At the hybrid DFT (HSE06) level, TiAuAl (P-6m2) (remark: doubtful: it includes the strain energy of another functional's geometry) shows an energy relative to the F-43m structure of -15.00 meV/atom.
According to RPA@r2SCAN, CuMgP (P4/nmm) has an energy relative to the F-43m structure of -47.75 meV/atom.
At the r2SCAN+SOC level, GeHfPt (P63mc) (remark: doubtful: it includes the strain energy of another functional's geometry) shows an energy relative to the F-43m structure of 128.7 meV/atom.
At the DFT (PBEsol) level, CuInSn (R-3m) (remark: doubtful) shows an energy relative to the F-43m structure of -0.13 meV/atom.
At the SCAN level, HfAuAl (P63/mmc) (remark: doubtful: it includes the strain energy of another functional's geometry) shows an energy relative to the F-43m structure of 55.13 meV/atom.
According to SCAN, ZrNiCuAl (P-6m2) (remark: doubtful: it includes the strain energy of another functional's geometry) has an energy relative to the F-43m structure of -13.59 meV/atom.